Calculations on δ′-NNb with PBE yield a DOS within ~0.2 eV of E_F of 0.205 states/eV per atom, an average Fermi velocity of 4.495 10⁵ m/s and an E − E(WC-type) of 22.13 meV per atom.
Calculations on Pt4SiSn3 in Pm with PBEsol yield a DOS within ~0.2 eV of E_F of 0.263 states/eV per atom.
Calculations on tetragonal FeLiP in P4/nmm ([110] axis strained uniaxially by +1.5%) with TPSS yield a DOS within ~0.2 eV of E_F of 0.502 states/eV per atom.
With r²SCAN, we obtain for tetragonal Ir2Si2Th in P4/nmm ((001) in-plane biaxial strain of +1.5%) a DOS within ~0.2 eV of E_F of 0.455 states/eV per atom, a strain energy of 6.770 meV per atom and a mean in-plane stress σ_∥ (positive = tensile) of 4.227 GPa.
Calculations on NaCu2 in Fd-3m with PBEsol yield a DOS within ~0.2 eV of E_F of 0.276 states/eV per atom, a modulus of rigidity (Hill average) of 37.30 GPa, a VRH-averaged elastic modulus E of 94.92 GPa, a C11 of 112.9 GPa, a C12 of 47.87 GPa and a C44 of 40.88 GPa.
With r²SCAN, we obtain for orthorhombic Ag3Sb in Pmm2 ((001) in-plane biaxial strain of +1.5%) a DOS within ~0.2 eV of E_F of 0.296 states/eV per atom, an average Fermi velocity of 9.335 10⁵ m/s, a strain energy of 2.305 meV per atom and a mean in-plane stress σ_∥ (positive = tensile) of 1.162 GPa.
Calculations on SnGeSi in P3m1 with revPBE yield a DOS within ~0.2 eV of E_F of 0.029 states/eV per atom.
Calculations on rhombohedral AgAsSe2 in R-3m with PBEsol yield a DOS within ~0.2 eV of E_F of 0.155 states/eV per atom and an average Fermi velocity of 5.098 10⁵ m/s.